First-principles data

bilayer of α-In2Se3 (fourfold side up) on α-In2Se3 (fourfold side down) in AbBcA AcBbA stacking, out-of-plane pressure of 1 GPa, stacking labeled bottom to top, anions in uppercase; LDA (remark: not checked against measurements; a layer's own planes slip at some shifts, so it may keep its form only by symmetry); energy (enthalpy) relative to AbBcA BaCcB stacking 177.47 meV per unit cell; interlayer spacing d (between the facing atomic planes) 3.515 Å